Calculated properties

Task: estimate the rigid-ion Morse (force field) result for cassiterite (tin dioxide) (-2% biaxial strain parallel to (001)).
Answer: energy relative to the unstrained cell 12.60 meV/atom and mean in-plane stress, positive in tension -8.676 GPa

Q: What does MACE-MPA-0+D3(BJ) (machine-learned potential) give for B3N2P (I-4m2) (-2% biaxial strain in the (100) plane)?
A: The energy relative to the unstrained cell is 8.496 meV/atom and the mean in-plane stress, positive in tension is -9.117 GPa.

Q: What does r2SCAN+D3(BJ) give for B2NP (Cm) (+1.5% uniaxial strain along [010], other dimensions held)?
A: The energy relative to the unstrained cell is 3.665 meV/atom and the uniaxial stress, positive in tension is 8.566 GPa.

Task: estimate the MACE-MPA-0 (machine-learned potential) result for MoPt (Pmma) (+2.25% biaxial strain in the (010) plane, other dimensions held).
Answer: energy relative to the unstrained cell 29.64 meV/atom and mean in-plane stress, positive in tension 12.79 GPa

Task: estimate the Tersoff (force field) result for wurtzite zinc oxide (P6_3mc) (-0.5% biaxial strain parallel to (0001)).
Answer: energy relative to the unstrained cell 0.408 meV/atom and mean in-plane stress, positive in tension -1.115 GPa

Q: What does SevenNet-0 (machine-learned potential) give for wurtzite gallium nitride (P6_3mc) (-3% (0001) biaxial strain, out-of-plane dimension fixed)?
A: The energy relative to the unstrained cell is 31.60 meV/atom and the mean in-plane stress, positive in tension is -15.30 GPa.

Task: estimate the PBE result for T2-MgAl2C2 (P-3m1) (uniaxial strain ∥ [11-20]: +2%, transverse dimensions constant).
Answer: energy relative to the unstrained cell 4.476 meV/atom and uniaxial stress, positive in tension 6.202 GPa

Q: What does PET-OMAD-S (machine-learned potential) give for zinc blende gallium phosphide (F-43m) (+1.6% (001) biaxial strain, out-of-plane dimension fixed)?
A: The energy relative to the unstrained cell is 5.456 meV/atom and the mean in-plane stress, positive in tension is 2.638 GPa.

Q: What does GFN1-xTB (tight binding) give for tetragonal ordered Sn0.5Ge0.25Si0.25 (P-4m2) (+3.6% biaxial strain parallel to (001))?
A: The energy relative to the unstrained cell is 15.63 meV/atom and the mean in-plane stress, positive in tension is 2.462 GPa.

Q: What does PET-OMat-S (machine-learned potential) give for MgZnSSe (P3m1) (-1% biaxial strain in the (0001) plane)?
A: The energy relative to the unstrained cell is 1.462 meV/atom and the mean in-plane stress, positive in tension is -1.021 GPa.

Task: estimate the PBEsol result for rock salt strontium telluride (-2% [001] uniaxial strain).
Answer: energy relative to the unstrained cell 4.235 meV/atom and uniaxial stress, positive in tension -1.911 GPa

Q: What does AM05 give for trigonal ordered In0.5Al0.5N (P3m1) (+1.6% biaxial strain parallel to (0001))?
A: The energy relative to the unstrained cell is 6.063 meV/atom and the mean in-plane stress, positive in tension is 4.557 GPa.